crystal; symmetry; system; method; remark; result
Sc4AsSbBi2; P2/m; Sn_Sb center, 1 in every 4 substituted; r2SCAN meta-GGA; -; substitution energy 1.23 eV
Al5As2Sb3(010) surface; Cm; slab thickness = 6.3 Å; HSE06 hybrid DFT; -; surface formation energy 0.70 J/m2
Ca2RhPt3Si4; C222; -; r2SCAN+rVV10; -; density of states within about 0.4 eV of the Fermi energy 0.359 states/eV per atom
MgIn8; I4/mmm; Zn_Mg center, 1 in every 4 substituted; PET-MAD-S 1.6 (machine-learned potential); doubtful: it relaxed to a cell whose proportions differ from the given one's by over 8%; substitution energy 0.56 eV
Mg3CdF8; Cmmm; V_Mg[0] center (site 2 of 2), supercell of 24 atoms; DFT (PBEsol); -; "average displacement of first-nearest-neighbor atoms away from the defect site 0.125 Å; displacement d_max of the most displaced host atom 0.233 Å"
RbNa2AuO2; Pnnm; (001) surface, 10.1 Å film; r2SCAN meta-GGA; -; calculated Eg 1.45 eV
NbAu4(101) surface; I4/mmm; slab thickness = 11.4 Å; PET-OMAD-S (machine-learned potential); -; surface formation energy 1.60 J/m2
BiIn3Se6; P2_1/m; -; HSE06 hybrid DFT; -; calculated Eg 1.82 eV
Ga3Al2Sb5(100) surface; C2; slab thickness = 14.5 Å; SOGGA; -; electron affinity (EA) 4.30 eV
Ra2LaOsO6; Fm-3m; -; TM; not the ground state; total magnetic moment per atom 0.30 μ_B/atom
BaZrSiO5; C2/c; Lu_Ba center, 1 in every 4 substituted; r2SCAN+D3(BJ)-ATM; -; "M_tot per cell 1 μ_B; maximum atom-resolved spin moment 0.150 μ_B"
MgAgF4; P21/c; (001) surface, 13.5 Å film; r2SCAN meta-GGA; -; WF 7.17 eV
SnPtTe4; P2/m; -; RPA@r2SCAN; doubtful: it includes the strain energy of another functional's geometry; ΔH_mix relative to PtTe2 (P-3m1) and SnTe2 (P-3m1) -5.014 meV atom⁻¹
PdAuSb2; P-3m1; (10-10) surface, 7.4 Å film; r2SCAN meta-GGA; -; calculated Eg 0.00 eV
In5N2PAs2(100) surface; Imm2; slab thickness = 7.8 Å; DFT-LDA; -; electron affinity (EA) 4.54 eV
Sr2TiRuO6; Fm-3m; -; r2SCAN meta-GGA; -; "maximum atom-resolved spin moment 1.250 μ_B; Voigt-Reuss-Hill Poisson ratio ν_VRH 0.272; aggregate compressional wave velocity VP 7.548 km/s; polycrystalline shear wave velocity 4.226 km/s; θD from elastic constants 611.5 K"